Computed values

| Compound | Space group | Case | Theory | Remark | Result |
|---|---|---|---|---|---|
| Ba2Ge | No. 62 | (001) surface plane, Ba termination above Ge, from the bulk band edges | HSE06 hybrid DFT | - | EA 1.66 eV |
| Cu2MgSnTe4 | No. 121 | magnesium-site vacancy (VMg), at the chemical potential limit most favorable to the defect | r2SCAN+rVV10 with HSE06 band edges | further charges may be stable | ΔHf (EF = E_VBM + Eg/2) 0.80 eV |
| wurtzite CdTe | P63mc | Cd on Te's site | r2SCAN+rVV10 with HSE06 band edges | - | no. of unpaired e⁻ (charge +2) 0.00; no. of unpaired e⁻ (charge +1) 1; no. of unpaired e⁻ (charge 0) 0.00; no. of unpaired e⁻ (charge -1) 1 |
| α-alumina | - | zirconium-for-aluminum substitution (ZrAl) | HSE06 hybrid DFT | - | total magnetization for charge state q = +1 0 μ_B; total magnetization for charge state q = 0 1 μ_B; total magnetization for charge state q = -1 2 μ_B |